DFT results

Within HISS+SOC, AgCu2VSe4 (space group P-42m) is found to have a lowest optical phonon at the zone centre (negative if imaginary) of 51.48 cm⁻¹.

HfPdAgAl (space group F-43m) (at 5 GPa) was studied in LDA, where its density of states within about 0.2 eV of the Fermi level equals 0.379 states/eV per atom and its mean Fermi velocity equals 5.306 10⁵ m/s.